DFT results

an O vacancy with added NH near the interface of amorphous Al2O3 on amorphous InGaZnO4, 2.4 Å into the amorphous InGaZnO4 from interface 1 by HSE06 hybrid DFT (remark: one site in one model; a nearby site is lower; a lower state of another sort isn't counted; a lower structure may be missing; not checked against measurements) => binding energy (positive if bound) relative to a free NH radical (charge +2 before and after) 1.96 eV, binding energy (positive if bound) relative to a free NH radical (Fermi level at the VBM of amorphous InGaZnO4) 1.96 eV, binding energy (positive if bound) relative to a free NH radical (Fermi level at mid-gap of amorphous InGaZnO4) 2.32 eV, binding energy (positive if bound) relative to a free NH radical (Fermi level at the CBM of amorphous InGaZnO4) 4.94 eV
single oxygen vacancy with an added NH unit near the amorphous SiO2/amorphous InGaZnO4 heterointerface, 6.4 Å from interface 1 on the amorphous InGaZnO4 side by HISS (remark: one site in one model; a nearby site is lower; a lower state of another sort isn't counted; a lower structure may be missing; the passivant doesn't stay bonded at the defect; includes a wider rearrangement of the stack; an unsure charge correction; not checked against measurements) => binding energy (positive if bound) relative to a free NH radical (charge +2 before and after) 2.46 eV, binding energy (positive if bound) relative to a free NH radical (Fermi level at the VBM of amorphous InGaZnO4) 6.90 eV, binding energy (positive if bound) relative to a free NH radical (Fermi level at mid-gap of amorphous InGaZnO4) 3.61 eV
an O vacancy with added NH near the interface of amorphous HfO2 on amorphous In2O3, 1.0 Å into the amorphous HfO2 from interface 1 by HSE06 hybrid DFT (remark: one site in one model; a lower structure may be missing; the passivant doesn't stay bonded at the defect; not checked against measurements) => binding energy (positive if bound) relative to a free NH radical (charge +2 before and after) 2.34 eV